At the r2SCAN level, FeScC [P4_2/mmc] shows a bulk modulus B of 130 GPa. At the r2SCAN level, a (112)-oriented Co2MnAs surface [I-4m2] shows an E_vac − EF of 4.3 eV. At the r2SCAN level, La2Ba3Sb4 [P2_12_12_1] shows a mean atomic volume of 38 Å^3/atom. At the r2SCAN+rVV10 level, Zn2Cu3O5 [C2/m] shows a mean atomic volume of 10 Å^3/atom. At the HSE06 level, Os2MgO6 [P4_2/mnm] shows a largest atomic magnetic moment of 1.25 μ_B, a magnetisation μ0M of 0.00 T and an energy of the lowest non-ferromagnetic order relative to the ferromagnetic state of -339 meV per magnetic atom. At the r2SCAN+rVV10 level, GeTaS4 [Amm2] shows a net magnetization of 0.0 Bohr magnetons per atom. According to r2SCAN+U+rVV10, Ga2TiO4Se [Pbcm] has a computed direct gap Eg^dir of 1.53 eV. According to r2SCAN, ZnPd3Mn4 [Pmmm] has a bulk modulus B of 126 GPa.